First-principles data

Calculations on NbCuAg (P6$_3$/mmc, No. 194) with rSCAN (remark: doubtful: it includes the strain energy of another functional's geometry) yield an energy of mixing from NbCu2 and NbAg2 in the P6/mmm structure of 32.10 meV/atom.